Crystal  Space group  Case  Method  Remark  Adsorption energy per F atom (against ½ F2, negative if bound, without zero-point energy) [eV]
molybdenum disilicide  I4/mmm, no. 139  free-standing 2.94 nm thick (110) film, 13 atomic planes, ordered array of 5.6 F adatoms per nm² on the upper surface  r2SCAN  not checked against measurements  -3.76